Simulation summary

crystal; space group; system; functional; remark; result
Ba₃Zn₂Ga; C2/c; -; r²SCAN; -; E_form -0.29 eV/atom
ErAsSe(100) slab; Pnma; -; RPBE; on (100), C nearest to Er, O to Er and Se; "RPBE activation energy for CO₂ dissociation from the gas phase 3.614 eV; RPBE transition-state energy for CO₂ dissociation 3.61 eV"
MgMnTe₂; P3̄m1; -; HSEsol; -; theoretical Eg 1.36 eV
LaY7Ni4F32; Cm; -; r²SCAN+U; -; cell volume per atom 13.1 Å^3/atom
Li₂MgZnN₂; P4̄m2; -; HSE06; -; cell volume per atom 9.8 Å^3/atom
NdGa3; P63/mmc; (10-10) surface; r²SCAN; -; surface energy γ 1.00 J/m2
Hf₁₁N₁₂(12̄0) slab; P1̄; -; r²SCAN; -; work function φ 2.46 eV
WMo3; Fm-3m; (221) surface; LDA; -; surface energy γ 3.56 J/m2
ZrNb₅C₄; C2/m; B interstitial; LDA; -; "binding energy of an extra boron atom to the host lattice 1.63 eV; volume occupied by a single inserted B atom 4.9 Å3; change in total magnetic moment of the cell on adding one B atom 0.00 μB"
FeZr₁₁Sn₄O₃₂; P1; -; r²SCAN; -; "volumetric mass density 6.03 g/cm³; energy relative to the most stable decomposition products 50 meV per atom; cohesion energy 6.65 eV/atom"
wurtzite GaP; P63mc; -; HSE06; -; "valence band complexity factor Nv*K* from HSE06 0.9; hole mass mh along the lowest-mass direction with the HSE06 hybrid functional 0.56 m_e; mh* in the heaviest direction (HSE06) 0.90 m_e; minimum same-k energy spacing between the topmost valence band and the next near the valence band maximum in HSE06 0.05 eV; assured HSE06 complexity factor for holes 0.9; assured DOS mass md* for holes from HSE06 0.58 m_e"
B2 TmIr(110) slab; -; -; r²SCAN; -; work function φ 3.96 eV
palladseite (Pd₁₇Se₁₅); -; (100) surface; RPBE; -; "H adsorption energy (RPBE) 0.09 eV; E_ads of OH (RPBE) 0.78 eV; H adsorption energy minus OH adsorption energy (RPBE) -0.69 eV"
ScMgAl₂; P4/mmm; -; r²SCAN; -; average formation energy E_f for a vacancy set 1.76 eV
Y₅Cu₂Bi; I4/mcm; -; r²SCAN; -; E_form -0.41 eV/atom
Li₄CaP₂; R3̄m; -; r²SCAN; -; "shear modulus 41 GPa; Young's modulus 95 GPa"
Hf3InN; Cmcm; (023) surface; r²SCAN; -; surface energy γ 1.93 J/m2
orthorhombic CdSnO₃; -; gap: HSE06, wavelength: 589, thickness: 500; r²SCAN with independent particles and HSE06's gap; -; "difference in optical absorption threshold between polarizations 0.18 eV; linear absorption coefficient at a wavelength of 589 nm 0.00 per μm; theoretical maximum solar cell efficiency for a film 500 nm thick 2.2 %; high-frequency dielectric constant ε∞ in the independent-particle approximation 4.15"
La₁₅YGa₁₆O₄₈; R32; -; HSE06; -; cell volume per atom 11.7 Å^3/atom
SrRh₆As₄(202̄1) slab; P6̄m2; -; r²SCAN; -; r2SCAN-calculated energy of nondissociative adsorption of CO₂ -1.29 eV
Hf₃C₂O; C2/m; -; r²SCAN+rVV10; -; theoretical Eg 0.00 eV
LiFeGeO₄; R3; -; HSE06; -; "theoretical direct gap Eg^dir 4.60 eV; volumetric mass density 3.68 g/cm³; energy relative to the most stable decomposition products -9 meV per atom"
LiSc₁₅C₈; P3m1; -; r²SCAN; the magnetic order is undecided; "maximum on-site magnetic moment 0.11 μB; spontaneous magnetization 0.01 T; absolute spin polarisation at the Fermi level 18 %"
Y2NiIr3; R-3m; -; r²SCAN; -; E_form -0.79 eV/atom
LiHf₃N₄; I4/mmm; neutral vacancy on the N sublattice, N-rich regime; r²SCAN; -; formation energy 3.95 eV
lammerite (Cu3(AsO4)2); P21/c; (010) surface; r²SCAN; -; E_vac − E_VBM 6.82 eV
Zr₂TcAl; P4/mmm; -; r²SCAN; -; bulk modulus 141 GPa
Chevrel phase HoMo₆Se₈; -; -; r²SCAN; -; "volumetric mass density 7.42 g/cm³; energy relative to the most stable decomposition products 18 meV per atom; density of states at the Fermi level 0.50 per eV per atom"
Ca₂Ga₃(331) slab; Fdd2; -; RPBE; -; H adsorption energy (RPBE) -0.56 eV
MnFe₄Si₃; Amm2; Br interstitial; r²SCAN; -; "binding energy of an extra bromine atom to the host lattice -4.65 eV; volume occupied by a single inserted Br atom 19.9 Å3; change in total magnetic moment of the cell on adding one Br atom -2.27 μB"
ZrNi₄Au; F4̄3m; -; r²SCAN; the magnetic order is undecided; magnetization M 0.10 Bohr magnetons per atom
MgCuZn; Imma; -; r²SCAN; -; cell volume per atom 14.8 Å^3/atom